Relaxed structures from a DFT study of Pd on Ge's site at the 30° Shockley partial in Ge (Fd-3m)

They can include metastable forms and reference structures, such as a clean host or a free molecule. Learned potentials proposed many of the starting structures, and made any amorphous part.

The defect in the perfect supercell (Ge575Pd, charge -1, net moment 1 μB), relaxed in r2SCAN:
576
Lattice="20.8635 -19.6703 0 20.8635 19.6703 0 0 0 16.0607" pbc="T T T"
Ge 20.867 -17.209 0.003
Ge 23.184 -16.388 -0.001
Ge 16.227 -13.937 0.003
Ge 18.544 -13.116 0
Ge 11.591 -10.658 0.003
Ge 13.908 -9.837 0
Ge 13.908 -7.378 -0.001
Ge 9.274 -6.556 0.002
Ge 9.274 -4.096 0.001
Ge 37.115 -4.099 0.017
Ge 4.639 -3.275 0.005
Ge 32.452 -3.269 0.02
Ge 4.64 -0.816 0.002
Ge 32.45 -0.812 0.017
Ge 39.418 -0.816 0.01
Ge 0.006 0.005 0.006
Ge 6.958 0.008 -0.001
Ge 34.771 -0.006 0.011
Ge 20.863 2.459 -0.001
Ge 27.817 2.455 0.001
Ge 34.773 2.452 0.008
Ge 23.182 3.279 0
Ge 30.136 3.273 0.006
Ge 37.09 3.274 0.005
Ge 23.182 5.737 0.003
Ge 30.136 5.732 0.005
Ge 18.546 6.562 0.002
Ge 25.5 6.557 0.004
Ge 32.454 6.553 0.004
Ge 18.547 9.021 0.004
Ge 25.501 9.016 0.005
Ge 20.866 9.837 0.007
Ge 27.819 9.835 0.004
Ge 20.873 12.296 0.013
Ge 27.821 12.294 0.004
Ge 23.189 13.114 0.008
Ge 23.185 15.574 0.008
Ge 18.559 16.401 0.016
Ge 16.36 13.12 0.086
Ge 31.332 -7.355 1.934
Ge 19.704 -16.392 2.01
Ge 19.705 -13.934 2.007
Ge 26.666 -13.925 1.999
Ge 15.067 -13.117 2.01
Ge 22.023 -13.112 2.004
Ge 15.067 -10.658 2.008
Ge 22.023 -10.654 2.001
Ge 28.989 -10.64 1.986
Ge 10.432 -9.837 2.01
Ge 17.384 -9.836 2.005
Ge 24.342 -9.833 1.996
Ge 31.309 -9.813 1.977
Ge 10.431 -7.377 2.009
Ge 17.383 -7.377 2.004
Ge 24.343 -7.375 1.993
Ge 12.747 -6.556 2.006
Ge 19.7 -6.558 2.001
Ge 26.664 -6.557 1.982
Ge 33.669 -6.556 1.969
Ge 5.798 -4.096 2.012
Ge 12.749 -4.097 2.005
Ge 19.703 -4.099 2.002
Ge 26.658 -4.099 2
Ge 33.612 -4.099 2.022
Ge 8.116 -3.274 2.009
Ge 15.066 -3.275 2.003
Ge 22.021 -3.279 2.001
Ge 28.977 -3.283 1.997
Ge 35.935 -3.284 2.018
Ge 1.165 -0.816 2.014
Ge 8.116 -0.814 2.006
Ge 15.067 -0.816 2.002
Ge 22.022 -0.82 2.003
Ge 28.977 -0.824 2.006
Ge 35.933 -0.826 2.018
Ge 3.482 0.005 2.01
Ge 10.433 0.009 2.003
Ge 17.385 0.002 2.003
Ge 24.34 -0.001 2.004
Ge 31.292 0.003 2.022
Ge 38.25 -0.002 2.016
Ge 3.482 2.464 2.007
Ge 10.435 2.47 2
Ge 17.386 2.461 2.004
Ge 24.34 2.457 2.007
Ge 31.292 2.46 2.018
Ge 38.251 2.456 2.014
Ge 5.799 3.287 2.003
Ge 12.75 3.298 1.996
Ge 19.704 3.281 2.006
Ge 26.659 3.277 2.009
Ge 33.613 3.274 2.015
Ge 19.705 5.739 2.009
Ge 26.659 5.736 2.011
Ge 33.613 5.733 2.012
Ge 12.751 5.762 1.987
Ge 8.12 6.572 1.994
Ge 15.071 6.578 1.999
Ge 22.023 6.558 2.011
Ge 28.977 6.554 2.013
Ge 15.068 9.043 1.986
Ge 22.026 9.017 2.014
Ge 28.978 9.014 2.012
Ge 17.397 9.838 2.02
Ge 24.344 9.837 2.014
Ge 24.347 12.295 2.017
Ge 19.765 13.116 2.05
Ge 26.664 13.115 2.013
Ge 19.717 15.574 2.024
Ge 22.031 16.396 2.019
Ge 17.471 12.291 2.077
Ge 20.865 -17.212 4.018
Ge 23.183 -16.39 4.014
Ge 16.227 -13.937 4.018
Ge 23.185 -13.931 4.011
Ge 18.544 -13.115 4.015
Ge 25.503 -13.109 4.007
Ge 11.591 -10.658 4.018
Ge 18.544 -10.656 4.012
Ge 25.505 -10.649 4.003
Ge 13.907 -9.837 4.015
Ge 20.861 -9.835 4.008
Ge 27.825 -9.829 3.995
Ge 13.905 -7.378 4.013
Ge 20.86 -7.377 4.006
Ge 27.833 -7.37 3.986
Ge 9.274 -6.556 4.018
Ge 16.22 -6.556 4.009
Ge 23.179 -6.557 4.001
Ge 30.16 -6.556 3.958
Ge 9.274 -4.096 4.016
Ge 16.225 -4.097 4.01
Ge 23.18 -4.098 4.008
Ge 30.14 -4.098 4.005
Ge 37.092 -4.099 4.029
Ge 4.641 -3.275 4.021
Ge 11.591 -3.274 4.013
Ge 18.543 -3.278 4.008
Ge 25.498 -3.28 4.007
Ge 32.46 -3.282 4.03
Ge 4.641 -0.816 4.018
Ge 11.591 -0.814 4.011
Ge 18.544 -0.82 4.009
Ge 25.499 -0.821 4.012
Ge 32.455 -0.824 4.026
Ge 39.41 -0.822 4.024
Ge 0.001 0 4.021
Ge 6.957 0.006 4.015
Ge 13.908 0.009 4.008
Ge 20.862 0.001 4.01
Ge 27.818 -0.003 4.013
Ge 34.774 -0.005 4.025
Ge 6.958 2.465 4.011
Ge 13.907 2.47 4.005
Ge 20.863 2.46 4.013
Ge 27.817 2.456 4.017
Ge 34.772 2.453 4.023
Ge 9.275 3.288 4.008
Ge 16.227 3.285 4.009
Ge 23.182 3.279 4.015
Ge 30.134 3.279 4.025
Ge 37.09 3.275 4.021
Ge 9.277 5.748 4.003
Ge 16.227 5.746 4.009
Ge 23.182 5.737 4.018
Ge 30.135 5.736 4.022
Ge 11.595 6.572 4.001
Ge 18.549 6.557 4.02
Ge 25.501 6.557 4.019
Ge 32.454 6.554 4.02
Ge 11.595 9.031 3.992
Ge 18.551 9.013 4.025
Ge 25.502 9.016 4.021
Ge 13.917 9.847 4.005
Ge 20.87 9.836 4.026
Ge 27.82 9.834 4.021
Ge 13.914 12.304 4.017
Ge 27.821 12.294 4.022
Ge 16.238 13.112 4.039
Ge 23.21 13.115 4.039
Ge 23.189 15.574 4.027
Ge 18.548 16.39 4.029
Ge 20.902 12.294 4.051
Ge 19.703 -16.395 6.025
Ge 19.704 -13.936 6.022
Ge 26.661 -13.929 6.015
Ge 15.066 -13.117 6.025
Ge 22.021 -13.114 6.018
Ge 15.066 -10.658 6.023
Ge 22.022 -10.655 6.015
Ge 28.98 -10.648 6.007
Ge 10.433 -9.837 6.026
Ge 17.382 -9.836 6.019
Ge 24.34 -9.834 6.01
Ge 10.433 -7.377 6.025
Ge 17.377 -7.377 6.015
Ge 24.341 -7.375 6.005
Ge 31.297 -7.37 5.985
Ge 12.75 -6.556 6.022
Ge 19.691 -6.557 6.009
Ge 26.663 -6.558 5.996
Ge 33.619 -6.56 6.034
Ge 5.799 -4.097 6.029
Ge 12.749 -4.096 6.02
Ge 19.7 -4.098 6.016
Ge 26.659 -4.099 6.013
Ge 33.611 -4.103 6.043
Ge 8.116 -3.275 6.025
Ge 15.066 -3.275 6.018
Ge 22.018 -3.277 6.014
Ge 28.979 -3.283 6.014
Ge 35.931 -3.287 6.04
Ge 1.159 -0.821 6.029
Ge 8.116 -0.816 6.022
Ge 15.067 -0.815 6.016
Ge 22.02 -0.819 6.017
Ge 28.977 -0.824 6.02
Ge 35.929 -0.828 6.035
Ge 3.477 0.001 6.025
Ge 10.433 0.006 6.019
Ge 17.386 0 6.016
Ge 24.339 0.001 6.018
Ge 31.297 -0.007 6.035
Ge 38.248 -0.006 6.032
Ge 3.478 2.46 6.022
Ge 10.433 2.465 6.016
Ge 17.387 2.459 6.016
Ge 24.34 2.459 6.022
Ge 31.295 2.452 6.031
Ge 38.248 2.453 6.028
Ge 5.796 3.282 6.019
Ge 12.75 3.286 6.015
Ge 19.705 3.278 6.022
Ge 26.658 3.279 6.023
Ge 33.613 3.272 6.031
Ge 12.749 5.745 6.011
Ge 19.706 5.736 6.027
Ge 26.659 5.737 6.026
Ge 33.612 5.731 6.028
Ge 8.116 6.564 6.012
Ge 15.069 6.562 6.018
Ge 22.025 6.556 6.028
Ge 28.978 6.555 6.03
Ge 15.068 9.021 6.016
Ge 22.027 9.014 6.032
Ge 28.979 9.014 6.029
Ge 10.436 9.842 6.004
Ge 17.388 9.837 6.03
Ge 24.345 9.835 6.031
Ge 24.358 12.294 6.043
Ge 19.708 13.112 6.042
Ge 26.671 13.115 6.035
Ge 19.704 15.571 6.038
Ge 22.023 16.391 6.033
Ge 17.386 12.295 6.051
Ge 20.861 -17.216 8.033
Ge 23.179 -16.393 8.03
Ge 16.225 -13.94 8.033
Ge 23.18 -13.935 8.026
Ge 18.542 -13.118 8.03
Ge 25.498 -13.113 8.023
Ge 11.591 -10.659 8.034
Ge 18.542 -10.659 8.026
Ge 25.498 -10.654 8.018
Ge 13.908 -9.837 8.031
Ge 20.858 -9.837 8.022
Ge 27.816 -9.834 8.015
Ge 13.908 -7.378 8.029
Ge 20.846 -7.378 8.012
Ge 27.81 -7.375 8.007
Ge 9.279 -6.556 8.035
Ge 16.224 -6.556 8.026
Ge 23.157 -6.557 8.002
Ge 30.132 -6.561 7.995
Ge 9.275 -4.097 8.032
Ge 16.225 -4.096 8.026
Ge 23.177 -4.098 8.02
Ge 30.133 -4.102 8.025
Ge 4.636 -3.278 8.036
Ge 11.592 -3.276 8.029
Ge 18.543 -3.277 8.024
Ge 25.495 -3.278 8.02
Ge 4.636 -0.82 8.033
Ge 11.591 -0.817 8.027
Ge 18.544 -0.818 8.025
Ge 25.497 -0.82 8.024
Ge 32.452 -0.835 8.045
Ge 39.405 -0.827 8.041
Ge 6.954 0.002 8.03
Ge 13.909 0.004 8.025
Ge 20.863 0 8.027
Ge 27.816 0 8.026
Ge 34.77 -0.012 8.045
Ge 34.77 2.447 8.039
Ge 6.955 2.461 8.027
Ge 13.909 2.462 8.023
Ge 20.863 2.458 8.03
Ge 27.817 2.457 8.03
Ge 9.272 3.283 8.024
Ge 16.229 3.276 8.023
Ge 23.182 3.278 8.031
Ge 30.138 3.269 8.04
Ge 37.088 3.271 8.037
Ge 9.273 5.742 8.021
Ge 16.229 5.733 8.023
Ge 23.183 5.736 8.034
Ge 30.137 5.73 8.038
Ge 11.591 6.563 8.02
Ge 18.545 6.558 8.033
Ge 25.501 6.556 8.035
Ge 32.455 6.551 8.036
Ge 11.588 9.022 8.018
Ge 18.546 9.017 8.038
Ge 25.503 9.014 8.037
Ge 13.909 9.835 8.027
Ge 20.864 9.836 8.038
Ge 27.821 9.835 8.037
Ge 27.828 12.294 8.04
Ge 23.181 13.113 8.043
Ge 23.181 15.571 8.041
Ge 18.538 16.384 8.046
Ge 20.859 19.666 8.037
Ge 37.082 -4.105 8.054
Ge 32.456 -3.295 8.058
Ge 13.896 12.292 8.059
Ge 20.859 12.294 8.051
Ge 16.218 13.105 8.061
Ge 19.699 -16.398 10.041
Ge 19.7 -13.94 10.037
Ge 26.657 -13.933 10.031
Ge 15.066 -13.12 10.041
Ge 22.017 -13.117 10.034
Ge 15.067 -10.66 10.039
Ge 22.016 -10.659 10.029
Ge 28.974 -10.651 10.024
Ge 10.433 -9.837 10.041
Ge 17.384 -9.837 10.035
Ge 24.331 -9.837 10.024
Ge 31.292 -9.83 10.027
Ge 10.436 -7.377 10.042
Ge 17.383 -7.378 10.033
Ge 24.3 -7.378 10.005
Ge 31.276 -7.37 10.009
Ge 12.752 -6.556 10.038
Ge 19.7 -6.558 10.029
Ge 26.603 -6.556 9.989
Ge 5.797 -4.097 10.042
Ge 12.75 -4.097 10.037
Ge 19.702 -4.098 10.031
Ge 26.651 -4.099 10.026
Ge 8.115 -3.277 10.039
Ge 15.067 -3.275 10.034
Ge 22.02 -3.279 10.03
Ge 28.97 -3.275 10.03
Ge 1.156 -0.824 10.045
Ge 8.114 -0.818 10.037
Ge 15.068 -0.816 10.034
Ge 22.022 -0.821 10.034
Ge 28.972 -0.82 10.033
Ge 3.474 -0.002 10.04
Ge 10.432 0.003 10.034
Ge 17.386 0.002 10.034
Ge 24.34 -0.001 10.034
Ge 38.242 -0.012 10.05
Ge 31.297 2.442 10.05
Ge 38.246 2.448 10.044
Ge 3.475 2.457 10.037
Ge 10.431 2.462 10.032
Ge 17.386 2.461 10.035
Ge 24.34 2.457 10.038
Ge 5.793 3.279 10.034
Ge 12.749 3.282 10.03
Ge 19.704 3.28 10.037
Ge 26.659 3.276 10.04
Ge 33.612 3.267 10.048
Ge 12.748 5.74 10.029
Ge 19.704 5.739 10.04
Ge 26.66 5.735 10.042
Ge 33.613 5.728 10.044
Ge 15.07 6.549 10.029
Ge 8.111 6.56 10.029
Ge 22.023 6.558 10.041
Ge 28.978 6.554 10.043
Ge 15.07 9.004 10.027
Ge 22.024 9.016 10.045
Ge 28.979 9.013 10.043
Ge 17.382 9.836 10.045
Ge 24.342 9.835 10.043
Ge 24.346 12.294 10.046
Ge 26.663 13.114 10.043
Ge 22.016 16.387 10.048
Ge 33.61 -6.588 10.098
Ge 33.6 -4.128 10.076
Ge 35.919 -3.3 10.068
Ge 35.925 -0.84 10.054
Ge 31.298 -0.022 10.057
Ge 17.36 12.293 10.082
Ge 19.689 13.108 10.06
Ge 19.695 15.566 10.057
Ge 20.859 -17.22 12.048
Ge 23.177 -16.397 12.045
Ge 16.224 -13.942 12.049
Ge 23.176 -13.939 12.041
Ge 18.541 -13.119 12.045
Ge 25.492 -13.117 12.037
Ge 11.591 -10.658 12.049
Ge 18.542 -10.659 12.043
Ge 25.49 -10.66 12.032
Ge 13.909 -9.837 12.046
Ge 20.86 -9.837 12.039
Ge 27.802 -9.837 12.028
Ge 13.909 -7.378 12.045
Ge 20.857 -7.378 12.038
Ge 27.726 -7.383 11.989
Ge 9.275 -6.556 12.048
Ge 16.226 -6.557 12.042
Ge 23.174 -6.558 12.032
Ge 30.008 -6.56 11.952
Ge 9.274 -4.096 12.047
Ge 16.226 -4.097 12.042
Ge 23.178 -4.099 12.038
Ge 30.126 -4.107 12.029
Ge 4.637 -3.278 12.05
Ge 11.591 -3.275 12.044
Ge 18.544 -3.278 12.04
Ge 25.497 -3.281 12.038
Ge 4.637 -0.82 12.047
Ge 11.591 -0.816 12.042
Ge 18.545 -0.819 12.041
Ge 25.499 -0.822 12.041
Ge 6.954 0.002 12.044
Ge 13.909 0.006 12.041
Ge 20.863 0 12.042
Ge 27.818 -0.004 12.045
Ge 6.954 2.46 12.042
Ge 13.909 2.465 12.04
Ge 20.863 2.459 12.044
Ge 27.817 2.455 12.047
Ge 9.271 3.281 12.039
Ge 16.227 3.284 12.043
Ge 23.182 3.278 12.046
Ge 9.271 5.739 12.036
Ge 16.227 5.743 12.044
Ge 23.182 5.737 12.048
Ge 11.586 6.561 12.034
Ge 18.546 6.561 12.047
Ge 25.5 6.556 12.049
Ge 11.588 9.016 12.037
Ge 13.91 9.823 12.031
Ge 37.067 -4.126 12.082
Ge 32.468 -3.346 12.117
Ge 32.453 -0.867 12.069
Ge 39.401 -0.834 12.058
Ge 34.765 -0.025 12.065
Ge 34.769 2.439 12.056
Ge 30.136 3.273 12.051
Ge 37.086 3.267 12.052
Ge 30.136 5.732 12.05
Ge 32.454 6.552 12.05
Ge 18.543 9.019 12.053
Ge 25.501 9.015 12.051
Ge 20.863 9.836 12.051
Ge 27.819 9.835 12.05
Ge 20.871 12.295 12.056
Ge 27.821 12.294 12.05
Ge 16.152 13.084 12.094
Ge 23.187 13.113 12.052
Ge 23.183 15.572 12.053
Ge 18.525 16.376 12.064
Ge 20.856 19.662 12.052
Ge 13.807 12.267 12.177
Ge 31.275 -7.292 13.857
Ge 26.658 -13.93 14.045
Ge 22.02 -13.115 14.049
Ge 22.02 -10.656 14.046
Ge 28.983 -10.643 14.032
Ge 24.337 -9.835 14.042
Ge 31.288 -9.766 14.011
Ge 17.384 -7.378 14.05
Ge 24.331 -7.376 14.043
Ge 19.7 -6.558 14.047
Ge 26.647 -6.559 14.036
Ge 19.703 -4.098 14.048
Ge 26.658 -4.1 14.044
Ge 15.067 -3.276 14.049
Ge 22.021 -3.279 14.047
Ge 28.98 -3.286 14.046
Ge 15.068 -0.816 14.049
Ge 22.022 -0.82 14.049
Ge 10.432 0.006 14.05
Ge 17.386 0.003 14.049
Ge 24.341 -0.001 14.05
Ge 10.433 2.466 14.047
Ge 17.386 2.462 14.05
Ge 5.795 3.281 14.049
Ge 12.75 3.29 14.047
Ge 12.751 5.75 14.043
Ge 8.111 6.567 14.04
Ge 19.7 -16.398 14.056
Ge 19.702 -13.938 14.053
Ge 15.067 -13.118 14.056
Ge 15.067 -10.659 14.054
Ge 10.432 -9.837 14.056
Ge 17.384 -9.837 14.051
Ge 10.433 -7.377 14.055
Ge 12.75 -6.556 14.052
Ge 33.588 -4.25 14.145
Ge 5.797 -4.097 14.057
Ge 12.75 -4.097 14.051
Ge 8.115 -3.275 14.054
Ge 35.885 -3.328 14.088
Ge 35.922 -0.855 14.072
Ge 1.16 -0.821 14.058
Ge 8.115 -0.816 14.052
Ge 28.976 -0.828 14.052
Ge 3.477 0 14.055
Ge 31.296 -0.01 14.061
Ge 38.24 -0.016 14.065
Ge 31.294 2.45 14.058
Ge 38.245 2.446 14.059
Ge 3.477 2.458 14.052
Ge 24.34 2.457 14.053
Ge 19.705 3.281 14.052
Ge 26.659 3.277 14.055
Ge 33.612 3.27 14.061
Ge 19.704 5.74 14.055
Ge 26.659 5.735 14.056
Ge 33.613 5.73 14.058
Ge 15.07 6.569 14.052
Ge 22.023 6.558 14.056
Ge 28.977 6.554 14.058
Ge 15.062 9.027 14.052
Ge 22.023 9.017 14.059
Ge 28.978 9.014 14.057
Ge 17.384 9.843 14.06
Ge 24.342 9.836 14.058
Ge 17.395 12.303 14.072
Ge 24.346 12.295 14.06
Ge 19.713 13.111 14.061
Ge 26.662 13.114 14.058
Ge 19.706 15.57 14.066
Ge 22.023 16.391 14.061
Pd 33.544 -6.659 14.177
Ge 25.504 -10.649 16.048
Ge 27.822 -9.825 16.039
Ge 27.836 -7.367 16.033
Ge 30.172 -6.563 15.962
Ge 9.285 5.761 16.046
Ge 11.6 6.609 16.038
Ge 11.611 9.083 16.016
Ge 13.93 9.934 16.039
Ge 14.066 12.421 16.017
Ge 23.184 -13.93 16.057
Ge 25.502 -13.108 16.053
Ge 18.544 -10.657 16.058
Ge 20.861 -9.836 16.055
Ge 20.859 -7.378 16.054
Ge 16.225 -6.557 16.057
Ge 23.175 -6.557 16.051
Ge 16.226 -4.097 16.057
Ge 23.18 -4.099 16.054
Ge 30.141 -4.106 16.055
Ge 11.591 -3.275 16.059
Ge 18.544 -3.278 16.056
Ge 25.499 -3.281 16.053
Ge 11.591 -0.815 16.057
Ge 18.544 -0.819 16.056
Ge 25.5 -0.822 16.057
Ge 13.909 0.007 16.056
Ge 20.863 0.001 16.057
Ge 27.818 -0.003 16.058
Ge 6.961 2.469 16.056
Ge 13.909 2.466 16.054
Ge 9.279 3.298 16.053
Ge 16.228 3.284 16.058
Ge 16.227 5.743 16.058
